amorphous In-Ga-Zn oxide (In:Ga:Zn = 4:1:1), O atom (bonded to 2 In and 2 Zn; 2.66 Å from the defect) at interstitial H (charge +1; as a hydroxyl; nearest metals Zn at 2.4 Å, In at 2.5 Å, In at 2.6 Å, In at 2.7 Å and In at 2.7 Å) / r²SCAN (remark: not checked against measurements; a learned potential made the glass; without the cell's charged background, about 0.2 eV higher per unit of positive charge; with the core hole its sign may differ) / initial-state contribution to the O 1s binding energy shift from the average over O atoms in the defect-free film: -0.51 eV / defect-induced initial-state shift in the O 1s binding energy of the same atom: -0.07 eV
NiCl2 in its bulk form (R-3m), etch reaction NiCl2(s) + CH3CN(g) → NiCl2(CH3CN)(g) / RPBE//r²SCAN+rVV10 (remark: only r2SCAN+rVV10 has a lab check's verdict) / ΔE_overall per atom removed: 0.30 eV